Simulation summary

formula & system & theory & remark & stable defect charge at E_F = E_V of 1L-WSe2 [e] & stable defect charge at E_C − E_F = 0 in 1L WSe2 [e] \\
\hline
Se vacancy near the interface of amorphous HfO2 on monolayer WSe2 & 1.6 Å into monolayer WSe2 from interface 1, site bonded to 3 W & TASK & one site in one model; shallow levels aren't counted & 0.00 & -1 \\